1. the aqueous oxidation of the Si-Si bond of SiH(SiH3)(OH)-SiH3 (a cluster model of silicon) by H2O2 with F⁻, 3 further explicit waters, etchant at 1 mol/L, its parts already together, multistep oxidation: DLPNO-CCSD(T)/CBS//B3LYP-D4 plus ωB97M-V/SMD solvation (remark: this method missed its lab check; the change with temperature is unreliable) log10(k_Eyring/s⁻¹) per bond at 80 °C with 1 mol/L pre-associated etchant 2.2